Computed values

According to r2SCAN+SOC, free carriers (electrons) in HgAg2GeS4 (space group Pc, no. 7) (remark: The undoped crystal's own electrons and holes change the coefficient by 10 μV/K or more up to 10¹⁸ per cm³ at 900 K, and the second set's often at heavier doping and lower temperature too. Those values hang on the gap, and on giving electrons and holes the same relaxation time. r2SCAN usually makes a gap too narrow. HSE06 gives these bands a gap of 1.54 eV) has a Seebeck coefficient at 600 K (doping 1e+18 per cm³) of -335 μV/K, a Seebeck coefficient at 600 K (doping 1e+19 per cm³) of -157 μV/K and a Seebeck coefficient at 600 K (doping 1e+20 per cm³) of -52 μV/K.
At the r²SCAN level, AlNiS2 (space group I212121, no. 24) (at 600 kelvin) shows a lattice thermal conductivity (a) of 2.1 W/(m K), a lattice thermal conductivity (b) of 1.7 W/(m K) and a lattice thermal conductivity (c) of 1.8 W/(m K).
According to r²SCAN, Y4N2S3 (space group C2/m, no. 12) has a highest phonon frequency of 703 cm-1, a highest longitudinal phonon frequency at gamma of 703 cm-1, a mean phonon frequency of 258 cm-1, a Debye temperature of the mean phonon frequency of 494 K, a widest phonon gap of 52 cm-1 and a zero point energy of 47.9 meV/atom.
At the HSE06+SOC level, titanium diphosphide (space group Pnma, no. 62) shows a undoped carriers of each sign (300 K) of 7.9e+20 per cm³, a undoped carriers of each sign (600 K) of 8.8e+20 per cm³ and a undoped carriers of each sign (900 K) of 1e+21 per cm³.
According to r²SCAN, BiYO3 (space group R3c, no. 161) (remark: signs depend on the cell's orientation) has a piezoelectric strain coefficient (d15) of -124 pC/N, a piezoelectric strain coefficient (d22) of -57.3 pC/N, a piezoelectric strain coefficient (d31) of -17.4 pC/N and a piezoelectric strain coefficient (d33) of -19.8 pC/N.
According to r²SCAN, kiddcreekite (WSnCu6S8) has a powder d of 11.3 pm/V, a largest d with pump and harmonic polarised alike of 15.4 pm/V, a refractive index of 2.709 and a Miller ratio of 0.044 pm/V.
At the r²SCAN level, Hf2MgO5 (space group Cmcm, no. 63) shows a mean phonon frequency (Mg) of 304 cm-1, a mean phonon frequency (Hf) of 170 cm-1 and a mean phonon frequency (O) of 450 cm-1.
According to PBEsol+SOC, PbCaLi (space group P-6m2, no. 187) has a plasma energy (a) of 2.2 eV and a plasma energy (c) of 1.9 eV.
At the r2SCAN+rVV10 and PBEsol+U level, FeIn2TeSe3 (space group P1) (remark: signs depend on the cell's orientation) shows a piezoelectric stress coefficient (e21) of 0.01 C/m², a piezoelectric stress coefficient (e22) of 0.00 C/m², a piezoelectric stress coefficient (e23) of 0.02 C/m², a piezoelectric stress coefficient (e24) of 0.08 C/m², a piezoelectric stress coefficient (e25) of 0.08 C/m² and a piezoelectric stress coefficient (e26) of -0.01 C/m².
At the r2SCAN+SOC level, free carriers (electrons) in trirutile WNbLiO6 shows a Seebeck coefficient at 900 K (doping 1e+18 per cm³) of -844 μV/K, a Seebeck coefficient at 900 K (doping 1e+19 per cm³) of -645 μV/K, a Seebeck coefficient at 900 K (doping 1e+20 per cm³) of -447 μV/K and a Seebeck coefficient at 900 K (doping 1e+21 per cm³) of -249 μV/K.
At the HSE06 level, neodymium triperchlorate (space group P63/m, no. 176) shows an electronic permittivity of 2.47, a refractive index of 1.57, a birefringence of 0.038, a reflectance below the gap of 0.049 and an electronic polarisability of 17.3 Å³ per formula unit.
At the r²SCAN level, layered perovskite lanthanum dititanate (space group P21, no. 4) (at 300 kelvin) shows a cubic forces at classical thermal displacements percent of harmonic of 13, a four phonon percent of heat carrying phonons scattering of 9 and a tunnelling percent of conductivity of 46.
At the r²SCAN level, TiCoBi (space group F-43m) shows an elastic constant (C11) of 249 GPa, an elastic constant (C12) of 79.3 GPa and an elastic constant (C44) of 50.4 GPa.
At the r2SCAN+rVV10 level, In4As3P (space group Pmm2, no. 25) shows a rms displacement along one axis at 298 K (In) of 0.110 Å, a rms displacement along one axis at 298 K (As) of 0.102 Å and a rms displacement along one axis at 298 K (P) of 0.100 Å.
According to r2SCAN+SOC, holes in NaCuSe (space group P4/nmm) (remark: The undoped crystal's own electrons and holes change the coefficient by 10 μV/K or more up to 10¹⁸ per cm³ at 600 K and up to 10¹⁹ at 900 K, and the second set's often at heavier doping and lower temperature too. Those values, of which some even have their sign reversed, hang on the gap, and on giving electrons and holes the same relaxation time. r2SCAN usually makes a gap too narrow. HSE06 gives these bands a gap of 1.16 eV) has a Seebeck coefficient at 600 K (doping 1e+18 per cm³) of 524 μV/K, a Seebeck coefficient at 600 K (doping 1e+19 per cm³) of 486 μV/K, a Seebeck coefficient at 600 K (doping 1e+20 per cm³) of 297 μV/K and a Seebeck coefficient at 600 K (doping 1e+21 per cm³) of 132 μV/K.
At the HSE06+SOC level, free carriers (electrons) in barium aluminum tantalate (space group Fm-3m, no. 225) shows a Seebeck coefficient at 300 K (doping 1e+18 per cm³) of -570 μV/K, a Seebeck coefficient at 300 K (doping 1e+19 per cm³) of -374 μV/K, a Seebeck coefficient at 300 K (doping 1e+20 per cm³) of -191 μV/K and a Seebeck coefficient at 300 K (doping 1e+21 per cm³) of -76 μV/K.